Simulation summary

With r²SCAN+U+rVV10, we obtain for MnGaO3F (space group Imma) a formation enthalpy of -2.13 eV per atom.
Calculations on a (210) slab of pyrite-type RhTe2 with r2SCAN yield an electron work function of 4.76 eV.
Calculations on Cu2MgSiSe2S2 (space group C2) with BSE on r²SCAN yield a sulfur K-edge XANES linear dichroic signal of 0.23 Mb and a BSE core-exciton binding energy of the first S K-edge peak of -3.1 eV.
With r2SCAN, we obtain for In5As3S3 (space group Pmm2) a net spin moment of 0.00 μB per atom.